crystal & space group & case & method & remark & result \\
\hline
Si(110) whose top-layer Si atoms each carry one H & - & etch step (*Si)(*SiH)2SiBr + Br(g) → (*SiH)2SiBr2 + *Si• (Br• breaking the Si-Si back bond), 1.25 nm² cell & r²SCAN+rVV10 & this method missed its lab check on barriers; a barrierless path may exist; a lower path may exist; semilocal DFT tends to lower or remove radicals' barriers; the etchant has already bound at the start; the saddle may be that of another motion; without the halogen atom's spin-orbit coupling & E_TS − E_separated reactants -0.40 eV \\
Cd1 Mg3 Te4 & P-43m, No. 215 & silicon-for-magnesium substitution, an ordered alloy & HSE06 & - & shortest Si–Te bond length, q = +2 2.55 Å; off-centre displacement of the Si atom at charge +2 0.02 Å \\
the gas-phase silylation GaF3 + SiHCl3 → Ga(SiCl3)F2 + HF & - & - & CCSD(T)//ωB97X-D3(BJ) & not checked against measurements; its basis overbinds saddles with such heavy atoms, so the barrier is probably too low & activation enthalpy ΔH‡ at 298 K for the singlet pathway from isolated reactants 138.5 kJ mol⁻¹ \\
one Br atom on free-standing graphene with an O-substituted divacancy (4 rim atoms replaced) & - & - & r²SCAN+rVV10 & r2SCAN+rVV10 missed the one such barrier measured; bonds of the sheet break open; the atom probably desorbs more easily than it passes & penetration barrier through the sheet from the landing site 3.31 eV \\
diamond-cubic Ge & Fd-3m, No. 227 & pair made of a carbon substitutional and a nitrogen substitutional, at the measured lattice, charge 0, spin 1/2, about C3v symmetry, nucleus: N with 3 Ge at 1.94 to 1.95 Å, part of the defect, 3.61 Å from the atom with the most spin & HSE06 & - & ¹⁴N HFC principal value A_ii (lowest in magnitude) 3.60 MHz; principal component of A(¹⁴N) with the second-largest magnitude 3.60 MHz; largest-magnitude principal value of the ¹⁴N hyperfine tensor 4.53 MHz; core-polarization contribution to the ¹⁴N isotropic hyperfine coupling constant -0.18 MHz \\
pristine monoclinic HfO2(001) & - & etch step *HfF2 + HF(g) → *HfF2-F + H (on 1 O), where F is shared with Hf (HF splitting its H-F bond; once the site has reacted with 2 HF), 1.06 nm² cell & rev-vdW-DF2//r²SCAN+rVV10 & not checked against measurements; a barrierless path may exist; a higher saddle may lie on the way; a lower path may exist; the saddle covers only a later part of the step; the saddle may be that of another motion; the surface is metastable, as it has a lower form & activation barrier relative to the adsorbed state 0.28 eV; E_TS − E_separated reactants -0.19 eV \\
clean (10-10)-oriented GaN surface & - & Cl atom (in Cl4Si2; bonded to Si, and to Ga of the surface; one of 2 alike) of reacted Si2Cl6 (split into Cl4Si2 (on Ga and N) and 2 × Cl (on Ga)), coverage 1.01 per nm² & r²SCAN+rVV10 & other products may be lower & length of the Cl–Si bond 2.13 Å; bond length between adsorbate Cl and surface Ga 2.46 Å; height z (z = 0 at the top heavy atom of the adsorbate-free surface) 2.1 Å \\
zinc-blende GaAs & F-43m, No. 216 & nitrogen interstitial, net spin 0 μB at charge +1 and 1 μB at charge 0, in a metastable form at charge +1 & HSE06 & such energies were too low in their lab check & vertical emission energy for radiative electron capture at charge state +1 1.23 eV; optical ionization energy (vertical) for hole detrapping from charge +1 0.12 eV \\
heavily bromine-doped In2O3 (Ia-3) with 4.17% oxygen-site substitution (1.9×10²¹ cm⁻³) & - & periodic array of neutral dopants, at the undoped r2SCAN lattice, no spin-orbit coupling & HSE06 on r²SCAN geometries & not checked against measurements & band velocity at the Fermi surface normalized to the undoped band's (corrected for the dopant array's band folding) 1.02; spectral weight retained by the unfolded band at E_F 94 %; Br-projected weight of the band at E_F 2.3 %; contribution of the replaced host atom to the band at the Fermi surface before doping 2.0 % \\
a bilayer of GaSe-type GaInSe2 (Se-Ga-In-Se from the bottom) in AbbA AbbA stacking & - & sites lettered from the bottom, anions in capitals & LDA & not checked against measurements & stacking energy relative to AbbA BccB 70.96 meV per unit cell; perpendicular distance between facing atomic planes of neighbouring layers 3.742 Å; electrostatic potential difference (vacuum above minus vacuum below) -406.7 mV \\
unfunctionalized NiAl(110) & - & ordered monolayer of the phosphonic acid C4H11O3P (R-PO(OH)2 → RPO3* + H2, R = butyl), 4.33 molecules per nm², 1 per cell & optB88-vdW on rev-vdW-DF2 geometries & not checked against measurements; noisy by about 0.05 eV & work function of the bare surface 4.91 eV \\
diffusion of H in bulk bcc W & - & - & GGA-PBEsol & the same calculation in r2SCAN missed its lab check & energy penalty for substitutional occupancy by H relative to its most stable state there 2.12 eV; relative stability of the H interstitial (energy above the lowest-energy H state there) 0.00 eV \\
3C-SiC & - & scandium-for-silicon substitution, net spin 0 μB at charge +1 and 1 μB at charge 0 & r²SCAN & the spin is unsure; may be a broken-symmetry spin state; one charge would lose its carrier to a band; such energies were too low in their lab check & vertical emission energy for radiative electron capture at charge state +1 1.66 eV; optical ionization energy (vertical) for hole detrapping from charge +1 0.07 eV \\
α-quartz SiO2 & P3221 & P on Si's site next to interstitial H, net spin 0 μB at charge +2 and 1 μB at charge +1 & HSE06 & it has rearranged away from the named sites; one charge is never the lowest (negative U); the pair isn't bound at some charges; one vibration describes it poorly; from an extrapolated curve; such values missed their lab check & Huang–Rhys factor for lattice relaxation after the charge-state change +2 → +1, evaluated in charge state +1 110 \\
amorphous HfF4 & - & ligand transfer F* + Ga(CH3)3 → CH3* + GaF(CH3)2, which hands CH3 to a top Hf atom (originally bonded to 6 F), 1.39 nm² cell & RPBE//r²SCAN+rVV10 & r2SCAN+rVV10 missed its lab check on barriers; a higher saddle may lie on the way; a more strongly bound state lies off this path; one site of one small amorphous model & overall activation barrier including product desorption (maximum energy increase from any state to a subsequent one) 0.84 eV \\
I atom transfer from adsorbed AlClI to the Al-terminated Ni2Al3(10-11) surface, leaving AlCl* & - & - & harmonic transition-state theory on optB88-vdW//rev-vdW-DF2 & the same calculation in rev-vdW-DF2 missed its lab check on barriers & log10(k_1/s⁻¹), forward step, T = 200 °C 10.3; log10(k_1/s⁻¹), forward step, T = 300 °C 10.6; log10(k_1/s⁻¹), forward step, T = 400 °C 10.9; common logarithm of the rate constant of the back reaction in s⁻¹ per site, at 300 °C and unit coverages 6.1 \\
reaction AlH3(N(CH3)3)* → AlH3* + N(CH3)3* on Al-terminated Al3Ti(110) precovered with 17.9 Ti per nm² & - & 1.4 nm² cell & rev-vdW-DF2 & this method missed its lab check on clean surfaces' barriers; the program warned about an electronic state; an adsorbed state may be short-lived; it may split as it lands; the surface itself rearranges; further bonds break past the saddle & activation energy from the adsorbed reactant 0.88 eV \\
extra Co atom in organosilicate glass (SiCOH) with one methyl group to three Si & - & charge 0, mean over cells' lowest sites & PBEsol on r²SCAN geometries & not checked against measurements; the glass is a bond-switching model & insertion energy relative to bulk Co 4.47 eV; solution energy relative to a free Co atom -1.35 eV \\
single Ta adatom on monolayer WS2 & - & - & transition-state theory on r²SCAN+rVV10 & this method missed its lab check on barriers; the adatom is metastable, as it's lower once it enters or rearranges the surface & hop frequency per pathway in the easiest direction at 25 °C 9.0 s⁻¹; hop frequency per pathway in the easiest direction at 100 °C 2100 s⁻¹; hop frequency per pathway in the easiest direction at 250 °C 1.1e+06 s⁻¹; hop frequency per pathway in the easiest direction at 400 °C 3.5e+07 s⁻¹ \\
splitting of surface-bound Si2H6 into adsorbed SiH3SiH2 and one hydrogen adatom on the silicon-terminated (112) face of tetragonal WSi2 precovered with 8.0 chlorine atoms per square nanometer & - & 1.24 nm² cell & RPBE//rev-vdW-DF2 & not checked against measurements; the surface itself rearranges; the layer rearranges into a lower form than its reference; the layer rearranges into a higher form than its reference, and a lower one may exist; the layer has a lower arrangement that the search missed; may include a further rebuilding of the surface & Δ_rE for separately adsorbed species 1.39 eV \\
gaseous ScH2 & - & name: scandium dihydride & binary-encounter-Bethe (BEB) theory on G0W0 levels//ωB97X-D3(BJ) & not checked against measurements & total cross section for ionization by electron impact at 50 eV 6.06 Å²; total cross section for ionization by electron impact at 70 eV 5.99 Å²; total cross section for ionization by electron impact at 100 eV 5.56 Å²; total cross section for ionization by electron impact at 200 eV 4.19 Å²; total cross section for ionization by electron impact at 500 eV 2.39 Å²; total cross section for ionization by electron impact at 1000 eV 1.43 Å² \\
tetragonal P42/nmc Hf0.5Zr0.5O2 with La and V substituting 9.38% and 9.38% of the cations, respectively & - & stress-free, one quasi-random Hf13Zr13La3V3O64 cell & HSE06 & not checked against measurements; the tetragonal cell is distorted, and is tetragonal only on average & calculated energy gap (counting any defect levels) 4.0 eV \\
β-Ga2O3 & - & pair made of a fluorine-for-oxygen substitution and a lithium-for-gallium substitution, charge +2, spin 3/2, on the Ga site with 4 O at a mean 1.84 Å and the O site with 4 Ga at a mean 2.01 Å, about Cs symmetry, nucleus: Ga with 4 O at 1.82 to 1.89 Å, 3.55 Å from the atom with the most spin, mean of 2 alike & DD-PBE0 on HSE06 geometries & the ground state is unsure; the isotropic part lacks core polarization & ⁶⁹Ga isotropic hyperfine coupling -25.6 MHz; anisotropic part (A∥ − a_iso)/2 of the ⁶⁹Ga hyperfine interaction 0.41 MHz \\
Hf1 O4 Zr1 & Pc, No. 7 & pair made of an aluminum-for-hafnium substitution and a titanium-for-hafnium substitution, polar orthorhombic phase, Hf and Zr in alternate (001) planes, charge 0, spin 1/2, about C1 symmetry, nucleus: Zr with 7 O at 2.05 to 2.34 Å, 3.57 Å from the atom with the most spin & r²SCAN on HSE06 geometries & a lower, rearranged state exists; the isotropic part lacks core polarization; in a test radical the isotropic part was over 25% off the all-electron value & Zr-91 spin-dipolar hyperfine constant A_dip (A∥ = A_iso + 2A_dip) -0.44 MHz \\